Formula & Symmetry & Case & Method & Surface energy [J/m2] \\
\hline
Ca$_4$NiCo$_3$Si$_8$O$_{24}$(001) & P1, No. 1 & - & r²SCAN & 0.95 \\
Nb$_2$Co$_3$Ga(10-13) & P6$_3$/mmc, No. 194 & - & r²SCAN & 2.46 \\
Cs4InI5 & P4 & (111) surface & r²SCAN+rVV10 & 0.23 \\
NiPt$_4$(100) & I4/m, No. 87 & - & r²SCAN & 1.96 \\